HSE06 ΔSCF on r²SCAN+rVV10 geometries gives a C atom (in C8H8O2Ru; bonded to 2 H and 2 C; one of 2 alike) of the adsorbed product of the step Ru(chd)(CO)3 → Ru(chd)(CO)2* + CO (chd = 1,3-cyclohexadiene) on OH-terminated m-HfO2(-111) (terminal OH: 2.3 nm⁻², bridging OH: 2.3 nm⁻²) (surface coverage 0.76 nm⁻²) (remark: not checked against measurements; the product may have lower forms) a core-level C 1s binding-energy shift (relative to C bonded to 2 H and 2 C in gaseous Ru(chd)(CO)3) of -0.85 eV. detailed balance with unit sticking on optB88-vdW//rev-vdW-DF2 gives HCl adsorbed on Al/Ir-terminated IrAl(110) (remark: the same calculation in rev-vdW-DF2 missed its lab check on binding energies) a log10 k_des (s⁻¹) at 200 °C of 11.1, a log10 k_des (s⁻¹) at 300 °C of 11.5 and a log10 k_des (s⁻¹) at 400 °C of 11.8. ωB97X-D3(BJ) predicts that gaseous CBr3I⁻ (doublet, anion of: tribromoiodomethane) has a r(C-Br) (center to ligand) of 1.929 angstrom, a C–I interatomic distance of 2.724 angstrom, a Br-C-Br bond angle of 110 deg and a θ_Br-C-I of 109 deg. r²SCAN-D4//ωB97X-D3(BJ) predicts that gaseous GaClI2 (name: chlorodiiodogallium) (remark: not checked against measurements) has an adiabatic ionization potential of 9.45 eV and an adiabatic electron affinity (EA_a) of 2.18 eV.